K2MnI5 [I4mm] was studied in HSE06 hybrid DFT, where its computed maximum bandgap in the neighbourhood of the Fermi energy equals 2.224 eV, its computed energy gap between occupied and unoccupied states equals 0.656 eV and its largest atomic spin magnetic moment equals 4.190 μB.
Within HSE06 hybrid DFT, BiCa4NSe [Cmcm] is found to have a computed maximum bandgap in the neighbourhood of the Fermi energy of 1.548 eV and a computed energy gap between occupied and unoccupied states of 1.548 eV.
A phosphorus atom occupying a selenium lattice site (PSe) (site 1 of 4) in 4M-FSeY (x_P = 12.5%) was studied in HSE06 hybrid DFT, where its computed maximum bandgap in the neighbourhood of the Fermi energy equals 1.937 eV and its computed energy gap between occupied and unoccupied states equals 0.000 eV.
A hafnium atom occupying a tin lattice site (HfSn) in chalcopyrite As2SnZn (1/8 substitution) was studied in r2SCAN meta-GGA, where its computed maximum bandgap in the neighbourhood of the Fermi energy equals 0.640 eV and its computed energy gap between occupied and unoccupied states equals 0.640 eV. As measured, undoped As2SnZn (I-42d) has a band gap of 0.7 eV.